RbVBr3 [P6_3/mmc, hexagonal], neutral missing vanadium atom, 30-atom cell, from the pure elements; GGA-PBEsol; E_form -1.02 eV